First-principles data

- B-Ta2O5, iron dopant on a tantalum site: HSE (remark: further charges may be stable) transition level ε(1−/1+) measured down from the CBM 3.82 eV
- geikielite (TiMgO3), titanium-on-magnesium antisite: DD-RSH-CAM transition level ε(1+/2+) measured down from the CBM 2.43 eV
- Ba2GeO4 (space group P2_1/c), antimony dopant on a germanium site: r2SCAN with HSE06 band edges transition level ε(3−/2−) measured down from the CBM 0.44 eV
- normal spinel TiMg2O4 (space group Fd-3m), oxygen vacancy: DD-RSH-CAM transition level ε(1−/0) measured down from the CBM 1.26 eV
- Ti2Ba3O7 (space group Fmm2), niobium dopant on a titanium site: DD-RSH-CAM (remark: further charges may be stable) transition level ε(0/1+) measured down from the CBM 0.68 eV
- WCaBa2O6 (space group I4/m), oxygen vacancy, 4e site (0, 0, 0.27): HSE (remark: further charges may be stable) transition level ε(0/1+) measured down from the CBM 0.39 eV
- SrTiO3 (space group P4mm), interstitial Ti: r2SCAN with HSE06 band edges (remark: further charges may be stable; By its imaginary polar vibration the perfect crystal would distort at 0 K, and these numbers are for the undistorted form) transition level ε(3+/4+) measured down from the CBM 0.73 eV
- V2SnSrO8 (space group C2/c), vanadium-on-tin antisite: r2SCAN with HSE06 band edges transition level ε(2−/1−) measured down from the CBM 0.23 eV